{"formula": "C18H34N4O10U", "sg": "P-1, No. 2", "xc": "r2SCAN+rVV10", "average Bader charge of N [e]": -0.19, "average Bader charge of H [e]": 0.03, "average Bader charge of U [e]": 3.06, "average Bader charge of C [e]": 0.23, "average Bader charge of O [e]": -0.76}
{"formula": "Fe4Ni5Rh2", "sg": "P-1, No. 2", "xc": "r2SCAN meta-GGA", "average Bader charge of Fe [e]": 0.46, "average Bader charge of Ni [e]": -0.14, "average Bader charge of Rh [e]": -0.56}